The reaction Mo(CO)6 → Mo(CO)5* + CO on chlorinated (-111) surface of monoclinic HfO2 with terminal and bridging Cl coverages of 2.3 and 6.9 nm⁻², respectively (1.31 nm² cell) was studied in rev-vdW-DF2//r2SCAN+rVV10 (remark: not checked against measurements; includes the strain of a crowded layer), where its energy of the adsorbed products relative to the separated reactants equals 0.66 eV, its energy of the separated products relative to the separated reactants equals 0.82 eV and its ΔE_des (gaseous product) equals 0.16 eV.
Within optB88-vdW//r2SCAN+rVV10, the reaction N-H* + HfCp(NMe2)3 → N-Hf(C5H5)(NMe2)2* + HNMe2 (HfCp(NMe2)3 = (cyclopentadienyl)tris(dimethylamido)hafnium) on NH2-terminated α-cristobalite SiO2(101) (4.9 NH2/nm²) (1.63 nm² cell) (remark: not checked against measurements; the slab has a lower form; the surface is metastable, as it has a lower form) is found to have an energy of the adsorbed products relative to the separated reactants of -0.99 eV, an energy of the separated products relative to the separated reactants of -0.73 eV, a ΔE, separated reactants → separated products, annealed surface of -0.86 eV and a ΔE_des (gaseous product) of 0.26 eV.
The reaction O-H* + HfCl4 → O-HfCl3* + HCl at a full inhibitor layer of 3-hexyne (bound by hexyne + H* → C6H11*; 3.1 per nm²), less one molecule per cell, on TiN(111) with θ(O) = 1 at the next N sites and θ(H) = 1/3 on top of the O (1.62 nm² cell) was studied in optB88-vdW//r2SCAN+rVV10 (remark: not checked against measurements), where its energy of the adsorbed products relative to the separated reactants equals -0.79 eV and its energy of the separated products relative to the separated reactants equals -0.36 eV.
Within r2SCAN+rVV10, the reaction [C2H3O2]* + Ru(chd)(CO)3 → [C2H3O2]Ru(chd)(CO)2* + CO (Ru(chd)(CO)3 = tricarbonyl(1,3-cyclohexadiene)ruthenium) at a full inhibitor layer of acetic acid (bound by AcOH → C2H3O2* + ½ H2; 6.7 per nm²), less one molecule per cell, on clean Cu(111) surface (1.48 nm² cell) (remark: not checked against measurements) is found to have an energy of the adsorbed products relative to the separated reactants of 1.09 eV and an energy of the separated products relative to the separated reactants of 1.10 eV.